Compound  System  Method  Remark  NQCC C_Q for ¹⁷O [MHz]  Electric-field-gradient (EFG) asymmetry η
a-InGaZnO₄ cooled at a rate of 3 × 10¹² K/s  O atom (bonded to 1 In, 1 Ga and 1 Zn; 3.17 Å from the defect) at interstitial H (charge +1; as a hydroxyl; nearest metals Zn at 2.4 Å, Zn at 2.5 Å, In at 2.6 Å, In at 2.8 Å and Ga at 3.3 Å)  DFT (r2SCAN)  such values missed their lab check; a learned potential made the glass  -3.83  0.81